compound  space group  method  remark  ions' part of the Pockels coefficient (r41) [pm/V]
BMgO3Rb  P2_13  r²SCAN  signs depend on the cell's orientation  0.02